Q: What does HSE06 on r²SCAN geometries give for an In atom (bonded to 4 O; 3.63 Å from the defect) at an O vacancy holding one H (charge -1; as H on metal; the missing O was bonded to 4 In; nearest metals In at 1.7 Å, In at 2.4 Å, In at 2.5 Å, In at 2.5 Å and Zn at 2.8 Å) in a-In-Zn-O (cation ratio In:Zn = 2:1) (remark: such values missed their lab check, which had only other elements; a learned potential made the glass; it may ionize in a larger cell; metals trap two of the electrons, and in HSE06 such forms are almost never as stable as charge +1; includes a lasting rearrangement of the glass)?
A: The quadrupole coupling C_Q of ¹¹⁵In is 318 MHz.